DFT results

InAl4GaN6 in P3m1 (+2% biaxial strain in the (10-10) plane) was studied in LDA, where its hole conductivity effective mass (directional harmonic mean) equals 0.740 m₀, its strain energy equals 10.31 meV atom⁻¹ and its direction-averaged in-plane stress σip (positive for tension) equals 7.413 GPa. Within PET-MAD-S 1.6 (machine-learned potential), Ag5F3Cl2 in R-3m (at 3 GPa) is found to have an atomic volume of 16 Å^3/atom. SSeZn2 in P-4m2, no. 115 ((001)-plane biaxial strain: +0.5%) was studied in PBE (remark: without LO-TO splitting), where its highest optical phonon frequency at Γ equals 268 cm-1. Pb2RuTaO6 in Fm-3m (at 4 GPa) was studied in PBEsol, where its net spin moment equals 0.1 Bohr magnetons per atom.